ScInGaN3 (space group P3m1) by PET-MAD-S 1.6 (machine-learned potential) -> K0 216 GPa